Simulation summary

r2SCAN predicts that PdPt2Sn4 (Cm) has a ΔE_f of -0.47 eV/atom.
HSE06 predicts that Mo2RuCu (Cmmm) has a ΔE_f of 0.21 eV/atom.
PET-OMat-S (machine-learned potential) gives CuAg3Br4 (P-43m) a ΔE_f of -0.44 eV/atom.
PBEsol gives ZrTi3C4 (Pm-3m) a ΔE_f of -0.85 eV/atom.
HSE06 gives Ta3Ru (P4/mmm) (remark: doubtful: it includes the strain energy of another functional's geometry) a ΔE_f of -0.40 eV/atom.
AM05 gives Sc3SnO (Pm-3m) a ΔE_f of -1.61 eV/atom.
r2SCAN predicts that YTeF (P-6m2) has a ΔE_f of -2.89 eV/atom.
PBEsol gives PbSi7C8 (R3m) a ΔE_f of 0.06 eV/atom.
PBEsol gives Cd2HgZnTe4 (Cm) a ΔE_f of -0.32 eV/atom.
BEEF-vdW gives HgPb2Sn3Te6 (C2/m) (remark: doubtful: it includes the strain energy of another functional's geometry) a ΔE_f of -0.25 eV/atom.
WC gives Rb2LiBi (Cmcm) a ΔE_f of -0.43 eV/atom.
MACE-MPA-0 (machine-learned potential) gives InAlAsSb (P2221) a ΔE_f of -0.22 eV/atom.